Sb₂Se₃ (Pnma), nanosheet, 1-layer by PBE+D3(BJ) => calculated energy band gap 0.81 eV; vs measured: bulk Sb2Se3 (Pnma): band gap = 1.2 eV (300 K)
LiGaS₂ (R3m), neutral point defect v(Ga), 28-atom host supercell by DFT (PBE) (remark: doubtful: the moment doesn't fit the electron count, so bands are partly filled on this k-mesh) => net magnetic moment of the simulation cell (spin only) 1.224 μ_B, maximum atom-resolved spin moment 0.513 μ_B
(101̄0)-oriented InAlO₃ surface (P6₃/mmc), 8.5 Å thick by PBEsol+D3 (remark: doubtful: it includes the strain energy of another functional's geometry) => surface energy σ 1.40 J m⁻²
Ni (Fm-3m) by DFT-LDA => cell parameter a 3.425 Å; vs measured: a = 3.52 Å (cubic, 300 K)
(110)-oriented Fe₂CoAg surface (Pmmm), 6.4 Å thick by DFT (PBE) => mean nearest-neighbor separation 2.461 Å, film thickness (nucleus to nucleus) 4.564 Å, minimum nearest-neighbour distance 2.312 Å
ScAlN2 (P4/mmm), (110) surface, 6.4 Å film by HSE06 hybrid DFT => EA 1.92 eV
(010)-oriented In₂AlPAs₂ surface (Cm), 8.4 Å thick by PBE+D3(BJ) => ionization energy 5.20 eV
Ge₃SSeTe (Cm) by HSEsol => calculated energy band gap 0.26 eV
ZrSnS₄, thin film exposing the (110) face, roughly 8 Å in thickness, a {100} face of the cubic parent, outermost sulfur substituted with tellurium by HSE06@PBE => ionization energy 6.06 eV
(010)-oriented Ga₃AlP₂As₂ surface (Cm), 7.9 Å thick by DFT (PBEsol) => mean nearest-neighbor separation 2.361 Å, film thickness (nucleus to nucleus) 6.537 Å, minimum nearest-neighbour distance 2.325 Å
Ge₃SiO₈ (P2), point defect Bi(Ge) (site 1 of 3), 1 out of 6 by mBJ (remark: doubtful) => net magnetic moment of the simulation cell (spin only) 0.992 μ_B
rock-salt VC (Fm-3m), Nb substituting for V, 1 in 16 by LAK => electronic DOS in a window of about ±0.4 eV centered on the Fermi energy 0.515 states/eV per atom
In₅AlN₂Sb₄ (Pm) by DFT (PBE) => electronic DOS in a window of about ±0.4 eV centered on the Fermi energy 0.197 states/eV per atom
(100)-oriented rutile SnO₂ surface (P4₂/mnm), 4.8 Å thick by DFT (PBEsol) => EA 6.32 eV; vs measured: SnO2 (P42/mnm): electron affinity = 4.8 eV
Cs₂ClBr (P4/mmm) by DFT-LDA => cell volume per atom 41.1 Å3/atom
PbCdS2 (R-3m), (10-10) surface, 4.6 Å film by PBE0@PBE => EA 3.24 eV